Simulation summary

Q: What does r²SCANh give for Y₃PrH₆ (P3̄m1)?
A: The calculated density is 4.81 g/cm^3 and the E_compound − E_competing phases is 10 meV/atom.

Task: estimate the r²SCAN result for VTa₂N₅ (P1̄).
Answer: formation energy from the elements -0.99 eV atom⁻¹